## LiHgB2C2 in P-3m1
MACE-MPA-0 (machine-learned potential) results
remark: doubtful: it relaxed to a cell whose proportions differ from the given one's by over 8%
volume: 12 Å³ per atom

## rhombohedral HfSiC2 in #160
GW (G₀W₀@PBE) results
calculated E_gap: 1.6 eV

## monoclinic Cd5ZnSSe5 in #6, uniaxial [010] strain of +3.6%
RPBE results
E_strain: 4.609 meV/atom
σ (uniaxial, tension positive): 1.401 GPa

## tetragonal SrPbZr2O6 in #123
GGA-PBEsol results
volume: 14 Å³ per atom